Computed values

Within r2SCAN on HSE06 geometries, the H-vacancy pair (H_i–Va_Si) in 4H-silicon carbide (4H polytype, charge -2, spin 1/2, on the quasi-cubic site of Si, about C1 symmetry, nucleus: C with 4 Si at 1.88 to 1.90 Å, 2.91 Å from the atom with the most spin) is found to have a net spin on the atom (in its Voronoi cell) of 0.040 electrons.